Compound & Space group & Theory & Crystal density [g/cm^3] & Decomposition energy (negative if stable) [meV per atom] & Energy of cohesion [eV/atom] & DOS(E$_F$) [per eV per atom] \\
\hline
Nb$_6$ON & R-3, rhombohedral & r2SCAN meta-GGA & 8.19 & 92 & 6.63 & 0.56 \\